First-principles data

Mg3P2 [P-3m1] by DFT (LDA) => calculated smallest direct gap 1.799 eV [expt.: Mg3P2 (Ia-3): band gap = 1.6 eV (approximate value)]
CuZr2Hf [P4/mmm, #123], same cell size and shape as HfZr2Ag by DFT-r2SCAN => resistivity from phonons at 300 K (in the basal plane) 40.52 μΩ cm, resistivity from phonons at 300 K (along c) 53.38 μΩ cm, electron-phonon coupling constant λ 0.287, electrons' mean free path at 300 K 6.405 nm
GaZn2MgSr [Imm2, #44] by DFT-r2SCAN => density of states within about 0.2 eV of the Fermi level 0.524 states/eV per atom, Drude plasma energy (mean over directions) 5.598 eV, resistivity times mean free path, ρλ (mean over directions) 11.82 10⁻¹⁶ Ω m²
Lu2Ac2Te5S [Cm, #8], biaxial ε_∥ = -2.4%, (010) plane by PET-MAD-S 1.6 (machine-learned potential) => lowest optical phonon at the zone centre (negative if imaginary) 39.23 cm⁻¹
AgPbBr3 [Pm], -1.2% biaxial strain in the (001) plane by DFT-PBEsol => mean electronic relative permittivity 4.715, long-wavelength refractive index (mean over directions) 2.171
Sc2InYN4 [P2/m] by SG4 => hole mass (harmonic mean over directions) 0.398 m_e, shear modulus (Hill average) 126.1 GPa, Young's modulus (Hill average) 310.0 GPa, Poisson's ratio (Hill average) 0.229, longitudinal speed of sound in a polycrystal 7.795 km/s
Pt8VNb [Cmmm, #65] by DFT-PBEsol => density of states within about 0.2 eV of the Fermi level 1.020 states/eV per atom, shear modulus (Hill average) 100.1 GPa, Young's modulus (Hill average) 267.7 GPa, Poisson's ratio (Hill average) 0.337, longitudinal speed of sound in a polycrystal 4.637 km/s, transverse speed of sound in a polycrystal 2.301 km/s
GaInLi2Se4 [I-4, #82], ε_[001] = +3%, uniaxial by rev-vdW-DF2 => energy relative to the unstrained cell 1.697 meV/atom, uniaxial stress, positive in tension 0.773 GPa